Computed values

optB88-vdW//rev-vdW-DF2 gives the reaction Ru(EtCp)2* → Ru(EtCp)* + (EtCp)* on Ru(0001) precovered with 5.0 O per nm² (1.59 nm² cell) (remark: the same calculation in rev-vdW-DF2 missed its lab check on clean surfaces' barriers; a lower path, on which other bonds change too, may exist; the path may rise further; any barrier to entering the layer is left out; only an estimate, as no saddle converged) a transition-state energy referenced to the vapor-phase reactant of 0.26 eV. r²SCAN+rVV10//rev-vdW-DF2 predicts that the reaction MoH2Cp2* → MoH2(cyclo[CCHCHCHCH])(Cp)* + H* on Mo(110) precovered with 1.1 (Cp) per nm² (1.75 nm² cell) (remark: the same calculation in rev-vdW-DF2 missed its lab check on clean surfaces' barriers) has a transition-state energy referenced to the vapor-phase reactant of -3.73 eV. optB88-vdW//rev-vdW-DF2 predicts that the reaction C2H4* → CH2CH* + H* on Rh(111) precovered with 4.0 C per nm² (1.01 nm² cell) (remark: the same calculation in rev-vdW-DF2 missed its lab check on clean surfaces' barriers; any barrier to entering the layer is left out) has a transition-state energy referenced to the vapor-phase reactant of -0.40 eV.